Computed values

compound, symmetry, theory, mean atomic volume [A^3/atom]
zinc-blende Ge₀.₅Si₀.₅, "F-43m, #216", r2SCAN, 21.3
ordered CuGa₀.₅Al₀.₅Se₂, "I-4, #82", r2SCAN, 21.7
Y₃Au₇Si₄, "C2/m, #12", r2SCAN, 18.6
CdGaSbS, "R3m, #160", r²SCANh, 27.0
TbFeAl, "Amm2, #38", r2SCAN, 18.5
Cu2InAlTe4, I-4, r²SCAN+rVV10, 28.4
Ga2MoO6, P42/mnm, r2SCAN, 10.3
Gd₄Si₃, "I-43d, #220", r2SCAN, 25.0